Q: What does PBE+D3(BJ) give for ReSeTe (No. 6)?
A: The mean distance from the Re site to its 8 nearest neighbours is 2.686 Å.

Task: estimate the rev-vdW-DF2 result for ordered WReSe$_{0.5}$Te$_{3.5}$ (No. 6).
Answer: mean distance from the Re site to its 8 nearest neighbours 2.753 Å